DFT results

Compound & Space group & Case & Theory & Result & measured \\
\hline
PtNi2TeO6 & R3 & - & MACE-MPA-0 (machine-learned potential) & softest optical mode frequency at q = 0 (negative if unstable) 137.4 cm^-1 & - \\
Ge3Si5 & Amm2 & - & DFT (PBEsol) & softest optical mode frequency at q = 0 (negative if unstable) 76.29 cm^-1 & - \\
PtCo2Si6 & Immm & - & SevenNet-l3i5 (machine-learned potential) & softest optical mode frequency at q = 0 (negative if unstable) 87.52 cm^-1 & - \\
AlBNP & P-6m2 & - & PET-OMAD-S+D3(BJ) (machine-learned potential) & softest optical mode frequency at q = 0 (negative if unstable) 74.84 cm^-1 & - \\
Mg4SnSiO8 & F-43m & - & MACE-MPA-0 (machine-learned potential) & softest optical mode frequency at q = 0 (negative if unstable) 162.9 cm^-1 & - \\
Ba2HfZrO6 & Fm-3m & - & DFT-LDA & softest optical mode frequency at q = 0 (negative if unstable) -25.42 cm^-1 & - \\
α-rhodium(III) oxide & - & +2% biaxial strain parallel to (0001) & DFT (PBEsol) & softest optical mode frequency at q = 0 (negative if unstable) 198.0 cm^-1 & - \\
cubic Ca3AsI3 & Pm-3m & - & DFT (PBEsol) & softest optical mode frequency at q = 0 (negative if unstable) 22.96 cm^-1; signed birefringence (nε − nω) 0.000 & - \\
Li2NbBiO6 & R-3 & +2.25% equibiaxial strain in (0001), other strain components zero & DFT (PBE) & softest optical mode frequency at q = 0 (negative if unstable) 110.6 cm^-1; ⟨ε∞⟩ 7.535; n∞ (orientational average) 2.745 & - \\
ZrPdSn & F-43m & -1.5% biaxial strain in the (111) plane & DFT (PBE) & softest optical mode frequency at q = 0 (negative if unstable) 170.7 cm^-1 & - \\
PtCo2NiSi8 & R3m & - & SevenNet-l3i5 (machine-learned potential) & softest optical mode frequency at q = 0 (negative if unstable) 45.81 cm^-1 & - \\
YBi2Pb & P4/mmm & - & DFT (PBEsol) & softest optical mode frequency at q = 0 (negative if unstable) 51.05 cm^-1 & - \\
L12 Pd3Au & Pm-3m & +2% biaxial strain in the (110) plane, other dimensions held & DFT (PBEsol) & softest optical mode frequency at q = 0 (negative if unstable) 108.6 cm^-1 & - \\
AlB2-type YB2 & P6/mmm & +1.6% biaxial strain in the (0001) plane & PET-OMat-S (machine-learned potential) & softest optical mode frequency at q = 0 (negative if unstable) 340.5 cm^-1 & - \\
MgZnSe2 & P63mc & - & DFT (PBE) & softest optical mode frequency at q = 0 (negative if unstable) 32.20 cm^-1 & - \\
In2PSb & P-4m2 & +2.4% shear strain between [100] and [001] & DFT (PBEsol) & softest optical mode frequency at q = 0 (negative if unstable) 43.92 cm^-1 & - \\
HgZnSeTe & R3m & +2.4% equibiaxial strain in (0001), other strain components zero & DFT (PBE) & softest optical mode frequency at q = 0 (negative if unstable) 30.30 cm^-1 & - \\
GeSiO4 & F-43m & on the lattice of ZrSiO4 & DFT (PBEsol) & softest optical mode frequency at q = 0 (negative if unstable) 168.1 cm^-1; ⟨ε∞⟩ 2.572 & - \\
CsKS & F-43m & - & r2SCAN+D4 & softest optical mode frequency at q = 0 (negative if unstable) 89.19 cm^-1 & - \\
NiAs-type titanium monosulfide & - & +2.25% biaxial strain parallel to (0001) & DFT (PBEsol) & softest optical mode frequency at q = 0 (negative if unstable) 248.3 cm^-1 & - \\
SrY2CoO5 & Immm & - & DFT (PBEsol) & softest optical mode frequency at q = 0 (negative if unstable) -39.15 cm^-1 & - \\
SiGe & P-6m2 & ε = +2% along [11-20], all other strain components zero & PET-OMat-S (machine-learned potential) & softest optical mode frequency at q = 0 (negative if unstable) 76.09 cm^-1 & - \\
Ta2NbPO10 & Pmm2 & - & PET-OMat-S+D3(BJ) (machine-learned potential) & softest optical mode frequency at q = 0 (negative if unstable) -544.2 cm^-1 & - \\
GaAlP2 & P-4m2 & uniaxially strained by -0.75% along [001] & DFT (PBEsol) & softest optical mode frequency at q = 0 (negative if unstable) 116.3 cm^-1; ⟨ε∞⟩ 9.454; n∞ (orientational average) 3.075 & - \\
K3Cl2I & P-6m2 & - & DFT-LDA & softest optical mode frequency at q = 0 (negative if unstable) 56.36 cm^-1; ⟨ε∞⟩ 2.773 & - \\
KBaI3 & P4/mbm & - & PW91 & softest optical mode frequency at q = 0 (negative if unstable) -37.24 cm^-1 & - \\
InAlAsSb & Pmm2 & - & DFT (PBEsol) & softest optical mode frequency at q = 0 (negative if unstable) 53.95 cm^-1 & - \\
BiGa2N3 & Imm2 & - & PBE+D3 & softest optical mode frequency at q = 0 (negative if unstable) 74.40 cm^-1 & - \\
wurtzite magnesium oxide & P6_3mc & - & DFT (PBEsol) & softest optical mode frequency at q = 0 (negative if unstable) 192.1 cm^-1; ⟨ε∞⟩ 3.010 & MgO (Fm-3m): electronic permittivity = 3.01 \\
palladium diarsenide & I4/mmm & +2.4% biaxial strain parallel to (001) & PBE+D3(BJ) & softest optical mode frequency at q = 0 (negative if unstable) 31.08 cm^-1 & - \\
Pd3Cu3Sn2 & R-3m & - & MACE-MPA-0 (machine-learned potential) & softest optical mode frequency at q = 0 (negative if unstable) 58.48 cm^-1 & - \\
PdS2 & Pa-3 & on the lattice of PdSe2 & DFT (PBE) & softest optical mode frequency at q = 0 (negative if unstable) 64.26 cm^-1 & - \\